According to PBE0-D3(BJ), the gas-phase reaction Al(CH3)BrCl → AlBr + CH3Cl (remark: not checked against measurements) has a heat of reaction, ΔH, at 298 K of 290.6 kJ/mol and a ΔS_rxn (298 K, 1 bar) of 121 J/(mol K). According to optB88-vdW on rev-vdW-DF2 geometries, an ordered monolayer of the carboxylic acid C3H6O2 (R-COOH → RCOO* + ½ H2, R = ethyl) on (0001) face of bare ruthenium (4.54 molecules/nm², 2 per cell) (remark: not checked against measurements) has an average reaction energy per adsorbate (uncoated surface and gas as reference, negative = favourable) of -1.68 eV. At the r²SCAN level, Al (aluminum) [Fm3̄m] ([110] tensile deformation with full transverse and shear relaxation) shows an ε_trans (⊥ load, ⊥ [001]) at ε_axial = +1% of -0.2 %, an ε_trans (⊥ load, ⊥ [001]) at ε_axial = +2.5% of -0.5 %, an ε_trans (⊥ load, ⊥ [001]) at ε_axial = +5% of -0.9 %, an ε_trans (⊥ load, ⊥ [001]) at ε_axial = +7.5% of -1.3 %, an ε_trans (⊥ load, ⊥ [001]) at ε_axial = +10% of -1.6 % and an ε_trans (⊥ load, ⊥ [001]) at ε_axial = +12.5% of -1.8 %. According to r2SCAN ΔSCF, an O atom (bonded to 2 Hf at 2.02 to 2.05 Å and 1 W at 2.05 Å; 1.9 Å into the monoclinic HfO2(010) from the electrode's outer plane) in a stack of monoclinic HfO₂(010) sandwiched between W(110) electrodes with 5.6 additional O atoms/nm² (remark: atoms' shifts narrowly missed their lab check; one small model of the interface; the shift's zero is unsure by a few tenths of an eV) has a core-level shift (CLS) of O 1s from its mean binding energy in (010)-oriented monoclinic HfO₂ between 3 and 5.5 Å from the metal of -0.26 eV. According to r2SCAN+rVV10, an unsupported 6-cation-layer HfO₂ (001) slab cleaved from the monoclinic P21/c phase (each surface carrying 4 added H₂O per 26 Å²) (remark: not checked against measurements) has a total energy referenced to the bulk monoclinic (P21/c) crystal and isolated H₂O molecules at T = 0 K of -285.4 meV per cation. At the r2SCAN+rVV10 level, the reaction Si-H* + Hf(NMe2)4 → Si-Hf(NMe2)3* + HNMe2 (ligand exchange on a hydrogen-ended surface) on 4H-SiC(0001), with one H on each top Si atom (0.98 nm² surface cell) (remark: on the hexagonally stacked one of this polytype's two terraces) shows a Hf-Si bond length of the newly formed bond in the product of 2.92 angstrom. According to rev-vdW-DF2, P on S's site beside a vacancy of S in the same plane in free-standing monolayer 2H-WS2 (remark: not checked against measurements) has a binding energy of the complex (positive means attraction) for neutral defects of 0.13 eV. According to HSE, Na on In's site in ZnInGaO4 [R3m] (ordered model, charge -2) (remark: its small supercell probably lowers the symmetry) has a Na–O interatomic distance (6 closest O neighbours) of 2.35 angstrom and a Na–O stretching force constant for the 6 nearest O neighbors of 1.0 eV/Å². At the TASK level, V_O defect in the interface region of a-Al₂O₃ on a-In₃GaZn₂O₈ (4-coordinated site (all Al) in amorphous Al₂O₃, 5.2 Å away from interface 1) (remark: one site in one model; a nearby site is lower; a lower state of another sort isn't counted; a lower structure may be missing; the same calculation in HSE06 missed its lab check) shows an effective electron correlation energy, U_eff, of the defect in charge state +1 of -0.40 eV. According to r2SCAN+rVV10, the reaction Co(HCOO)2* → Co vacancy + Co(HCOO)2(g) at a top Co atom (originally bonded to 5 Cl) on CoCl2(10-14) (1.49 nm² cell) (remark: not checked against measurements) has a desorption energy of the volatile etch product of 2.75 eV. At the r2SCAN with HSE06 band edges level, Fe on Ta's site in Ta3N5 [Cmcm] (on the 4c site with 6 N neighbours at a mean 2.08 Å) (remark: this method missed its lab check on levels) shows a no-phonon line energy for electron trapping by the defect in charge state -1 of 1.33 eV, a reorganization energy for electron capture by the q = -1 defect of 0.59 eV, an avg. phonon energy (e⁻ capture at q = -1) of 76 meV, a HR factor S, lower limit (e⁻ capture, charge state -1) of 7.7, a classical electron capture barrier for charge state -1 of 0.24 eV and an emission linewidth at 300 K for electron capture by the -1 charge state of 0.53 eV. According to RPBE-D3(0) on r2SCAN+rVV10 geometries, one Ar atom on free-standing monolayer h-BN with a single B vacancy (at the transition state for passing through) has a total m_spin of 1 Bohr magnetons, a size of the largest atomic moment that opposes the main one (in its PAW sphere) of 0.50 μB and a size of the largest atomic moment (in its PAW sphere) of 0.55 μB. At the r2SCAN on r2SCAN+rVV10 geometries level, a C atom (in C4H12N2Zr; bonded to 3 H and N; one of 4 alike) of the adsorbed product of the step O-H* + O-Zr(NMe2)3* → (O)2Zr(NMe2)2* + HNMe2 (earlier: Zr(NMe2)4 binds at O-H and loses NMe2 as HNMe2) on hydroxylated alpha-phase Al₂O₃ (0001) with 15.3 × 10¹⁴ bridging OH groups per cm² (adsorbate coverage of 0.73 per nm²) (remark: the product may have lower forms) shows a Bader effective charge of carbon in the ground state of 0.36 e, a Bader atomic charge q(C) in the core-hole final state, hole charge counted of -0.75 e, an adsorbate Bader electron gain in the core-hole state (overstates charge transfer) of 0.14 and a max–min spread in initial-state C 1s chemical shifts among like atoms of 0.29 eV. According to transition-state theory on HSE06-D3(BJ)//r2SCAN+rVV10, the reaction O-H* + Hf(NEtMe)4 → O-Hf(NEtMe)3* + HNEtMe (Hf(NEtMe)4 = tetrakis(ethylmethylamido)hafnium) on methyl-terminated amorphous SiO₂ with residual OH (2.8 Si-CH₃ and 1.4 OH per nm²), a model of SiOCH (cell footprint 1.45 nm², gas pressure set to 10 Pa) (remark: r2SCAN+rVV10 missed its lab check on sticking probabilities; an upper limit; no saddle was found; one patch of a glass that a learned potential made; the slab may have a lower form) has a log10 of the site-normalised net rate (s⁻¹) at 150 °C, parallel reactions not considered of 4.1, a log10 of the site-normalised net rate (s⁻¹) at 250 °C, parallel reactions not considered of 4.1, a log10 of the site-normalised net rate (s⁻¹) at 350 °C, parallel reactions not considered of 4.0 and a log10 of the site-normalised net rate (s⁻¹) at 450 °C, parallel reactions not considered of 4.0. At the r2SCAN+rVV10 level, (La, Ta) co-doped monoclinic ZrO₂ (P21/c) with 12.5% La and 12.5% Ta on the cation sites (fully relaxed, single Zr₂₄La₄Ta₄O₆₄ SQS) (remark: not checked against measurements) shows a computed VBM–CBM gap (counting any defect levels) of 3.68 eV. At the DD-RSH-CAM level, B on O's site in rhombohedral BaTiO3 [R3m] (remark: an unsure finite-size correction) shows a zero-phonon line energy E_ZPL for capture of a hole by the defect with charge +4 of 3.53 eV, a relaxation energy E_rel (hole capture, initial charge +4) of 1.15 eV, a mean phonon energy of the q → q + 1 hole-capture transition with q = +4 of 80 meV, a lower bound on the HR factor for hole capture at charge +4 of 14.4, a classical barrier height Eb for nonradiative h⁺ capture at q = +4 of 1.23 eV and a peak emission energy Eem for hole capture at charge +4 (if radiative) of 2.38 eV.